According to r2SCAN+rVV10, K2Bi8Se13 (#12) has a V/N of 29.9 Å3/atom.

At the r2SCAN+rVV10 level, As2S3 (arsenic(III) sulfide) (#14) shows a κL along a at room temperature (BTE, r2SCAN) of 3.00 W m⁻¹ K⁻¹, a lattice thermal conductivity along the b axis at room temperature (BTE, r2SCAN) of 0.98 W m⁻¹ K⁻¹, a lattice contribution to the c-axis thermal conductivity at room temperature from Boltzmann transport theory at the r2SCAN level of 6.08 W m⁻¹ K⁻¹, a MFP below which phonons contribute 50% of κ_lat at room temperature (r²SCAN, BTE) of 24.1 nm, an average lattice thermal conductivity κL at room temperature without isotope scattering (Boltzmann transport equation, r2SCAN) of 3.47 W m⁻¹ K⁻¹ and a Γ_4ph/Γ_total of heat-carrying phonons at room temperature (r2SCAN, BTE) of 8.0 %. Experiment gives As2S3 (amorphous) a thermal conductivity of 0.167 W/(m K) (313 K). Experiment gives As2S3 (amorphous, glass) a thermal conductivity of 0.17 W/(m K).